Calculated properties

| crystal | space group | case | method | remark | result |
|---|---|---|---|---|---|
| Fe3PtNi4 | I4/mmm | V_Pt^× defect, periodic cell with 32 atoms | GGA-PBEsol | - | density of states N(E) averaged over approximately E_F ± 0.4 eV 0.846 states/eV per atom; DOS spin polarization near E_F -51.63 %; net spin magnetic moment per cell 44.87 Bohr magnetons; largest local magnetic moment (spin contribution) 2.878 Bohr magnetons |
| FePt2Ni2 | R3m | - | optB88-vdW | - | density of states N(E) averaged over approximately E_F ± 0.2 eV 1.234 states/eV per atom; DOS spin polarization near E_F -65.47 %; largest local magnetic moment (spin contribution) 2.853 Bohr magnetons |
| (1 1 0)-oriented Ti4TaRu3Al2 surface | P4mm | 6.4 Å thick | r²SCAN | - | average nearest-neighbor distance 2.623 Å; film thickness (nucleus to nucleus) 4.552 Å; shortest interatomic distance 2.516 Å |
| PbZn3SSe3 | Pmm2 | - | HSE | - | theoretical bandgap 1.39 eV |
| Y6AsS5 | C2/m | - | GGA-PBEsol | - | bulk modulus B 99 GPa |
| NpPd5Al2 | Fmmm | - | MS0 | - | density of states N(E) averaged over approximately E_F ± 0.4 eV 0.562 states/eV per atom; largest local magnetic moment (spin contribution) 3.267 Bohr magnetons |
| TlSnCl3 | P-1 | Kr_i^× defect, periodic cell with 30 atoms | HSE | - | theoretical width of the largest electronic gap close to E_F 3.147 eV; theoretical highest occupied to lowest unoccupied eigenvalue gap 3.147 eV |
| Cu2HfSeS2 | P2_1/m | - | B1WC | - | theoretical bandgap 1.48 eV |
| (1 0 0)-oriented Ti2Al3 surface | I4/mmm | 7.0 Å thick | EAM (force field) | - | surface energy per unit area 1.23 J m⁻² |
| ordered Sc0.5Al0.5N | P2/m | - | r2SCAN-L | - | theoretical width of the largest electronic gap close to E_F 1.025 eV; theoretical highest occupied to lowest unoccupied eigenvalue gap 1.025 eV |
| MgLaCuP2 | P3m1 | - | r²SCAN | - | a 4.144 Å; unit cell dimension c 6.915 Å |
| (10-10)-oriented Y2Ir3Ga surface | P6_3/mmc | 9.5 Å thick | PET-MAD-S 1.6 (machine-learned potential) | - | surface energy per unit area 2.02 J m⁻² |
| Rb2NaIrBr6 | P-3m1 | - | GGA-PBEsol | - | cell volume per atom 32.8 Å3/atom |
| Au6In3Sb2 | P21/c | - | GGA-PBEsol | - | bulk modulus B 83 GPa |
| In2AlBSb4 | Pmm2 | Si substituting for B, 1 in 4 | DFT-LDA | - | theoretical highest occupied to lowest unoccupied eigenvalue gap 0.000 eV |
| ordered In0.625Ga0.375P | Cm | Zn_In defect (site 3 of 5), 1/15 substitution | r²SCAN | - | a 6.987 Å; lattice constant b 4.035 Å; unit cell dimension c 26.64 Å; average distance from the dopant site to its 4 nearest neighbors 2.363 Å; volumetric strain based on volume per atom -1.193 % |
| (0 1 0)-oriented SrAu2SnSe4 surface | I222 | 11.8 Å thick | r²SCAN | - | CBM depth below vacuum 4.08 eV |
| Sr2ScBiO6 | R-3 | - | SOGGA | - | theoretical bandgap 2.21 eV |
| Na2YBiTe4 | P2/m | Mg substituting for Bi, 1 in 4 | GGA-PBEsol | - | energy of substitution -0.42 eV |
| Mg5CuNi2O8 | P4/mmm | - | r²SCAN | doubtful | density of states N(E) averaged over approximately E_F ± 0.4 eV 0.072 states/eV per atom; DOS spin polarization near E_F 68.76 %; largest local magnetic moment (spin contribution) 1.678 Bohr magnetons |
| InS | Pnnm | Mn_In defect, 1/16 substitution | r2SCAN+rVV10 | doubtful: it relaxed to a cell whose proportions differ from the given one's by over 8% | net spin magnetic moment per cell 4 Bohr magnetons; largest local magnetic moment (spin contribution) 4.085 Bohr magnetons |
| TiNbCo8Al2 | P3m1 | neutral Co-on-Al antisite (next to 3 Al, 12 Co and 1 Ti), 36-atom cell | BEEF-vdW | doubtful | density of states N(E) averaged over approximately E_F ± 0.4 eV 1.271 states/eV per atom; DOS spin polarization near E_F -35.44 %; net spin magnetic moment per cell 23.9 Bohr magnetons; largest local magnetic moment (spin contribution) 1.491 Bohr magnetons |
| Pt2AgGe | C2/m | - | r2SCAN+D3(BJ) | - | cell volume per atom 15.7 Å3/atom |
| CuO2F2 | C2/m | - | HSE06+D3(BJ) | - | ΔE_f -1.00 eV atom⁻¹ |
| IrPt | - | (001) thin film, about 8 Å thick, with nickel in place of the outermost iridium | GGA-PBEsol | - | theoretical bandgap 0.00 eV |
| (11-20)-oriented SrGeF surface | R-3m | 6.1 Å thick | r²SCAN | - | average nearest-neighbor distance 2.454 Å; film thickness (nucleus to nucleus) 4.512 Å; shortest interatomic distance 2.432 Å |
| Cd5ZnS5Te | P3m1 | neutral S vacancy (site 2 of 5), 36-atom cell | HSE | - | theoretical width of the largest electronic gap close to E_F 0.822 eV; theoretical highest occupied to lowest unoccupied eigenvalue gap 0.822 eV |
| (1 0 1)-oriented FeBi2 surface | I4/mcm | 10.9 Å thick | r²SCAN | - | net magnetic moment μ 0.89 μB per atom |
| KInS | Cmcm | (001) surface, 15.0 Å film | HISS | - | ionization energy 3.87 eV |
| B11 TiAu | P4/nmm | Cd substituting for Au, 1 in 16 | PET-OMat-S (machine-learned potential) | - | energy of substitution 0.81 eV |
| Hf2ZrTiN4 | P3m1 | O substituting for N (next to 6 Hf), 1 in 16 | r²SCAN | - | density of states N(E) averaged over approximately E_F ± 0.4 eV 0.290 states/eV per atom |
| ScZrPSe | R3m | neutral P-on-Se antisite, 52-atom cell | r2SCAN+D3(BJ) | - | density of states N(E) averaged over approximately E_F ± 0.4 eV 0.315 states/eV per atom |